First-principles data

Calculations on GeO2 [Pa-3] (on the lattice of RuO2) with r2SCAN yield a GH of 117.7 GPa, an isotropic Young's modulus in the Voigt–Reuss–Hill (VRH) scheme of 288.6 GPa, a stiffness matrix element C11 of 323.1 GPa, a stiffness matrix element C12 of 101.7 GPa and a stiffness matrix element C44 of 122.6 GPa. Experimentally, unstrained GeO2 (amorphous, vitreous) has a Young's modulus of 45 GPa (77 K). Experimentally, unstrained GeO2 (tetragonal, P42/mnm) has a shear modulus of 150 GPa.
Calculations on TaNb4C5 [R-3m] with PET-OMat-S (machine-learned potential) yield a stiffness matrix element C44 of 192.8 GPa.
With PBEsol, we obtain for a 2D form of Mo1 S2 Te2 W1 (biaxially strained in plane by +3%) a total energy per atom referenced to zero strain of 21.55 meV/atom and an avg. in-plane σ2D (tension > 0) of 3.521 N/m.
Calculations on C1 Ge3 [P3m1] with MACE-MPA-0 (machine-learned potential) yield a K0 of 82 GPa.
With LDA, we obtain for Al4 Ga4 P7 Sb1 [Pm] a computed direct gap Eg,dir of 0.451 eV.
With MACE-MPA-0+D3(BJ) (machine-learned potential), we obtain for O4 Sc1 Ta1 [Cmc21] (uniaxial strain ∥ [100]: +2.4%, transverse dimensions constant) a total energy per atom referenced to zero strain of 5.894 meV/atom and a longitudinal stress in uniaxial tension (+) or compression (−) of 6.061 GPa.
Calculations on In1 Pt2 Sb1 [Pmn21] with rev-vdW-DF2 yield a N(E) within ~0.2 eV of EF of 0.331 states/eV per atom.
Calculations on ordered In1.5Al0.5O3 [R3] (biaxially strained by -0.8% in the (0001) plane) with LDA yield an a of 5.251 angstrom, a lattice constant c of 14.04 angstrom, a crystal density of 6.946 g cm⁻³, a mean distance to the closest neighbouring atom of 1.972 angstrom, a minimum first-shell distance around In of 2.082 angstrom and a maximum first-shell bond length around indium of 2.252 angstrom.